With PBEsol, we obtain for FeTeS (Pmn21) (remark: doubtful) a conduction-band effective mass of 1.35 m₀.

Calculations on Pb3S2Se (P-3m1) with PW91 (remark: doubtful: the gap is so narrow that the bands may be inverted) yield a conduction-band effective mass of 0.12 m₀.

With PBE+D3(BJ), we obtain for a two-dimensional (2D) nanosheet of ZrNBr (Pmmn) (1 layer thick) a conduction-band effective mass of 0.32 m₀.

Calculations on CsRbH4P2O8 (Pm) with PBE yield a conduction-band effective mass of 0.50 m₀.

With PBE, we obtain for Ba2SnTiO6 (Amm2) a conduction-band effective mass of 0.40 m₀.

Calculations on a two-dimensional (2D) nanosheet of SnGeSe2 (Pmc21) (1 layer thick) with rev-vdW-DF2 yield a conduction-band effective mass of 0.36 m₀.

Calculations on a two-dimensional (2D) nanosheet of SnZnSe2 (R3m) (2-layer stack) with LDA yield a conduction-band effective mass of 0.40 m₀.

Calculations on YZnSiN3 (Cc) with revPBE yield a conduction-band effective mass of 0.68 m₀.

With PBEsol, we obtain for Cs3Rb3Cl3IBr2 (Cmm2) a conduction-band effective mass of 0.32 m₀.

With rev-vdW-DF2, we obtain for a two-dimensional (2D) nanosheet of 2H-MoTe2 (P63/mmc) (1 layer thick) a conduction-band effective mass of 0.58 m₀.

With PBEsol, we obtain for Li3NbTe3S (R3m) a conduction-band effective mass of 1.39 m₀.

With PBEsol, we obtain for CdSnSiGeO7 (P1) a conduction-band effective mass of 0.30 m₀.

With LDA, we obtain for In5GaSe6 (Cm) (remark: doubtful: the gap is so narrow that the bands may be inverted) a conduction-band effective mass of 0.06 m₀.

With PBE+D3(BJ), we obtain for a two-dimensional (2D) nanosheet of Ga2TeSe (P3m1) (2-layer stack) a conduction-band effective mass of 0.15 m₀.

With PBEsol, we obtain for Ag3NbTe2S2 (Cmm2) a conduction-band effective mass of 1.01 m₀.

With PBE+D3(BJ), we obtain for a two-dimensional (2D) nanosheet of HfSSe (C2/m) (2-layer stack) a conduction-band effective mass of 0.32 m₀.

Calculations on YInHf2O7 (C2) with AM05 yield a conduction-band effective mass of 0.61 m₀.

Calculations on Sc3In2Ga3BAl3N12 (P3) with PBEsol yield a conduction-band effective mass of 0.25 m₀.

With LDA, we obtain for Sb2Te3 (Pnma) a conduction-band effective mass of 0.17 m₀.

With vdW-DF2, we obtain for Li8PNH2 (I-4) a conduction-band effective mass of 0.49 m₀.

With PBE+D3(BJ), we obtain for a sheet of BiSb3Te6 (Pm) (2 layers) a conduction-band effective mass of 0.09 m₀.

With PBEsol, we obtain for BaSrZr2O6 (Fm-3m) a conduction-band effective mass of 0.48 m₀.

Calculations on AlGaS3 (R3c) with LDA (remark: doubtful) yield a conduction-band effective mass of 0.43 m₀.

Calculations on a sheet of Hg3B2O6 (R-3c) (1 layer) with PBE+D3(BJ) yield a conduction-band effective mass of 0.85 m₀.